Calculated properties

We ran r²SCAN+rVV10 on an O atom (in C8H20N2OTa; bonded to H and Ta, and to Ga of the surface) of the adsorbed product of the step O-Ta(NtBu)(NEt2)2* + H2O → O-Ta(NtBu)(NEt2)(OH)* + HNEt2 (earlier: Ta(NtBu)(NEt2)3 binds at O-H and loses NEt2 as HNEt2) on am-InGaZnO4 with a surface OH concentration of 6.9 per nm² (adsorbate coverage of 0.86 per nm²) (remark: one small patch, and a learned potential made the glass; the surface is metastable, as it has a lower form; the product may have lower forms) and found that its bonded O–H distance is 0.96 Å, its bonded O–Ta distance is 2.16 Å, its r(O_ads–Ga_surf) is 1.93 Å and its perpendicular height above the outermost heavy atom of the adsorbate-free substrate is 0.3 Å.
When a surface O atom (bonded to H and Zn, and to Zr of the adsorbate; donating an H bond to O; level with the adsorbate-free surface's top heavy atom; one of 2 alike) beside the adsorbed product of the step O-H* + ZrCl4 → O-ZrCl3* + HCl on hydroxylated wurtzite ZnO(10-10), with 3.0 terminal OH, 3.0 bridging OH and 3.0 H2O per nm² (coverage 0.75 per nm²) is calculated with r²SCAN+rVV10 (remark: the product may have lower forms), the bonded O–H distance is 1.00 Å, the bonded O–Zn distance is 1.97 Å, the oxygen–zirconium bond distance to the adsorbate is 2.03 Å and the H···O distance of the donated hydrogen bond is 1.73 Å.